First-principles data

HSE06 ΔSCF on r2SCAN geometries run on reduced-density amorphous InGaZnO4 (ρ = 4.75 g cm⁻³), O atom (of a hydroxyl; neighbours Zn at 1.96 Å (which has 4 O), Zn at 2.02 Å (4 O), In at 2.52 Å (5 O); H at 0.963 Å; 0.96 Å from the defect) at interstitial H (charge +1; as a hydroxyl; nearest metals Zn at 2.6 Å, Zn at 2.6 Å and In at 3.1 Å) (remark: a learned potential made the glass; without the cell's charged background, about 0.2 eV higher per unit of positive charge) finished: E_B(O 1s) − ⟨E_B(O 1s, defect-free film)⟩ = 2.18 eV